First-principles data

## wurtzite GaN (P6$_{3}$mc), point defect Cu$_\text{i}$, in the q = +1 charge state
PBEsol results
Cu-N bond length (3 nearest N atoms): 1.99 Å
force constant k of the Cu–N stretch (3 nearest N atoms): 6.5 eV/Å²
Cu-Ga bond length (3 nearest Ga atoms): 2.36 Å
force constant k of the Cu–Ga stretch (3 nearest Ga atoms): 5.6 eV/Å²
interatomic distance r between Cu and its 4th–6th closest Ga atoms: 2.39 Å
Cu–Ga stretching force constant for the 4th to 6th nearest Ga atoms: 4.8 eV/Å²